Computed values

crystal; symmetry; case; theory; remark; result
methylated a-SiO2 slab modeling SiOCH, bearing 2.8 Si-CH3 groups and 1.4 OH groups per nm²; -; "reaction O-[C3H9Si]* + Ir(acac)3 → O-Ir(acac)2* + [C3H9Si]acac (Ir(acac)3 = tris(acetylacetonato)iridium) at a full inhibitor layer of (dimethylamino)trimethylsilane (bound by SiMe3(NMe2) + H* → SiC3H9* + C2H7N; 0.7 per nm²), 1.45 nm² supercell"; r2SCAN+rVV10; "not checked against measurements; from a constrained structure, not a true saddle; one patch of a glass that a learned potential made; the slab may have a lower form"; energy of the transition state with respect to the separated reactants 3.15 eV
TaC/GaN/TaC stack in short circuit ((0001)-oriented wurtzite film, C-terminated (111) electrodes); -; 8 cation planes thick, rock-salt TaC strained to fit the film, single domain, planes counted from the interface that the polarization points away from; r2SCAN+rVV10; "not checked against measurements; an interface reacted"; "out-of-plane polar offset Δz(cation–anion) at cation plane 1 2.21 Å; out-of-plane polar offset Δz(cation–anion) at cation plane 2 0.65 Å; out-of-plane polar offset Δz(cation–anion) at cation plane 3 0.65 Å; out-of-plane polar offset Δz(cation–anion) at cation plane 4 0.65 Å; out-of-plane polar offset Δz(cation–anion) at cation plane 5 0.65 Å; out-of-plane polar offset Δz(cation–anion) at cation plane 6 0.65 Å"
cleavage of hydrogen from surface-bound SiH3, with SiH2 and H both staying adsorbed, on NiSi2(111) terminated by silicon; -; -; RPBE//rev-vdW-DF2; -; Ea from the adsorbed reactant 0.83 eV
HBr adsorbed on Si(100)-(2×1), with one Cl on each dimer atom; -; coverage 0.85 per nm², intact; CCSD(T)-corrected RPA+rSE//r2SCAN+rVV10; not checked against measurements; adsorbate binding energy Eb (more negative = stronger binding) -0.17 eV
gaseous InMe(OiPr); -; name: isopropoxo(methyl)indium; binary-encounter-Bethe (BEB) theory on Hartree-Fock orbitals with an ωB97M-V threshold; not checked against measurements; "maximum total electron ionization cross section σ_max 16.6 Å²; peak position of the electron-impact ionization cross section 78 eV"
Ca1 In1 Rh1; Pnma, No. 62; r²SCAN geometry, b < a < c setting; HSE06; -; Sharvin conductance per unit area through the (111) plane 0.540 ×10¹⁵ S/m²
gas-phase dissociative ionization e⁻ + nBuOH → CH2CH2OH⁺ (rearranged) + C2H5 + 2 e⁻; -; parent molecule: 1-butanol; CCSD(T)//ωB97X-D3(BJ); -; thermochemical threshold Eth(0 K) 10.16 eV
Al2 Lu1; Fd-3m, No. 227; lutetium vacancy (V_Lu); PBEsol + transition-state theory with r2SCAN vibrations; the same calculation in r2SCAN missed its lab check on diffusion in compounds; log10(D_defect / cm² s⁻¹) at 300 °C -10.3
near-interface Si dangling bond with three N back-bonds at Si3N4 on both polar faces of Al0.25Ga0.75N; -; 1.0 Å into the amorphous Si3N4 from interface 2, the N face, (000-1), of Al0.25Ga0.75N against Si3N4, total charge 0, reaction: among the atoms of Si• + HCl, a step that breaks N-Si and Si-H and forms N-H and Si-Cl; LC-ωPBE; "one path at one site in one model; a more direct path may be much lower; the dangling bond's spin starts on another atom; not checked against measurements"; activation energy of the forward reaction 1.03 eV
O vacancy in the vicinity of the a-SiO2/a-HfO2 interface; -; 1.2 Å into the amorphous HfO2 from interface 1, total charge +2, reaction: H in the O vacancy + H on a nearby anion → the vacancy + H2; HSE06; "one path at one site in one model; an end point may not be fully relaxed; may include a change elsewhere in the stack; the reactants have a lower arrangement; not checked against measurements"; "activation energy of the forward reaction 0.74 eV; reaction energy, ΔE -0.15 eV"
bare Ru(0001) surface; -; "reaction [C2H5O]* + Ru(PhEt)(Et-chd) → [C2H5O]Ru(PhEt)* + Et-chd (Ru(PhEt)(Et-chd) = (1-ethyl-1,4-cyclohexadiene)(ethylbenzene)ruthenium) at a full inhibitor layer of ethanol (bound by EtOH → C2H5O* + ½ H2; 5.7 per nm²), less one molecule per cell,, 1.57 nm² supercell"; r2SCAN+rVV10; "not checked against measurements; from a constrained structure, not a true saddle; the true top may be higher"; "energy of the transition state with respect to the separated reactants 2.16 eV; reaction barrier from the adsorbed state 2.82 eV"
CCN* dissociation into CN* and C* on the Al-terminated Al3Ta(110) surface; -; -; r2SCAN+rVV10//rev-vdW-DF2; "the same calculation in rev-vdW-DF2 missed its lab check; the saddle has no imaginary mode on a rigid slab; the barrier may be too low, as DFT didn't follow the whole path"; Ea from the adsorbed reactant 2.15 eV